Computed values

## N2 Si1 Y3 (213̄0) (P6₃/mmc)
r²SCAN+rVV10 results
surface energy: 1.39 J/m²